First-principles data

Formula & Case & Method & Remark & Isotropic component of the aluminum-27 hyperfine interaction [MHz] & ²⁷Al dipolar hyperfine coupling b (A$_{∥}$ = a$_{iso}$ + 2b) [MHz] \\
\hline
aluminium nitride (AlN) & S$_\text{N}$-Li$_\text{Al}$ complex, charge +1, spin 1, about Cs symmetry, nucleus: Al with 4 N at 1.88 to 1.90 Å, 4.62 Å from the atom with the most spin, mean of 2 alike & HSE06 & the isotropic part lacks core polarization & 1.40 & 0.48 \\